Computed values

| crystal | symmetry | case | method | remark | result |
|---|---|---|---|---|---|
| (11-20)-oriented ordered Ga0.5Al0.5N surface | P3m1, trigonal | film 4.8 angstroms in thickness | PBE | - | EA 3.9 eV |
| A15 Nb3Ga | Pm-3n, cubic | - | r2SCAN | - | DOS near E_F (about ±0.4 eV) 1.185 states/eV per atom |
| YAl2N3 | Cmc21, orthorhombic | - | PBE | doubtful: it includes the strain energy of another functional's geometry | ΔH_f -1.5 eV/atom |
| Pt3SSe5 | - | neutral Pt-on-Se antisite (site 3 of 5) in a sheet, 27-atom cell, from the pure elements | LDA | - | formation energy E_f 2.3 eV |
| GeSc2Se2Te2 | Imm2 | (010) surface, 8.7 Å film | HSE06 | - | computed lowest direct bandgap 1.534 eV |
| CaAsTe3 | R-3, rhombohedral | two-dimensional (2D) nanosheet, number of layers: 2 | HSE06@PBE | - | computed lowest direct bandgap 1.406 eV |
| ordered InTe0.25Se0.5S0.25 | Pm, monoclinic | - | PBE+D3(BJ) | - | hole effective mass m_h* harmonically averaged over directions 0.187 m0; Voigt–Reuss–Hill shear modulus 14.49 GPa; Hill Young's modulus E_H 36.53 GPa; highest zone-center phonon frequency of the computed cell 262.4 1/cm; enthalpy of mixing ΔH_mix from the Pm end members In4Se3S and In4Te3S 8.016 meV/atom; Poisson's ratio (Voigt–Reuss–Hill average) 0.261 |
| (0 1 0)-oriented ordered In0.25Ga0.5Al0.25P surface | Cm, monoclinic | film 3.9 angstroms in thickness | r2SCAN | - | valence band maximum below the vacuum level 6.0 eV |
| InGa2P3 | Cm, monoclinic | biaxially strained by -3.6% in the (11-20) plane ({110} in cubic notation) | r2SCAN | - | computed maximum gap around the Fermi energy 1.178 eV; computed occupied-unoccupied gap 1.178 eV |
| ordered Si0.625Ge0.375 | P-43m, cubic | - | PBE | - | highest zone-center phonon frequency of the computed cell 455.8 1/cm |
| (1 1 0)-oriented Heusler LiNi2Sn surface | - | film 6.4 angstroms in thickness | PBE | - | DOS near E_F (about ±0.2 eV) 0.609 states/eV per atom |
| (1 0 0)-oriented Si2CN4 surface | Aea2, orthorhombic | film 11.0 angstroms in thickness | non-SCC DFTB (tight binding) | - | specific surface energy 0.6 J m⁻² |
| (1 1 1)-oriented Cu3Ni surface | Pm-3m, cubic | film 6.1 angstroms in thickness | r2SCAN+rVV10 | doubtful | DOS near E_F (about ±0.2 eV) 0.453 states/eV per atom |
| NbWS4 | P-6m2, hexagonal | neutral sulfur vacancy (VS) (next to 3 W), 24-atom simulation cell | revPBE | - | DOS near E_F (about ±0.4 eV) 0.419 states/eV per atom |
| Ga2Al2NP3 | Cm, monoclinic | - | PBE | - | lattice constant a 10.38 Å; b-axis lattice constant 7.433 Å; lattice parameter c 7.435 Å; density 3.478 g/cm3; mean NN distance 2.128 Å; lattice angle β of the conventional cell 90.13 deg |
| (1 0 0)-oriented WPt3 surface | I4/mmm, tetragonal | film 3.9 angstroms in thickness | PBEsol | - | vacuum work function 5.6 eV |